DFT results

With vdW-DF-cx, we obtain for Ni at the Al position (next to 9 Al and 5 Ru) in Ru₂Al₃ (I4/mmm) (1 of 27 replaced) (remark: doubtful: it includes the strain energy of another functional's geometry) an energy of substitution of 1.52 eV.

Calculations on a (101̄1)-oriented film of BaFe₂H₆ (thickness: approx. 9 Å, indexing: ordered cell) with PBEsol yield a workfunction of 3.57 eV.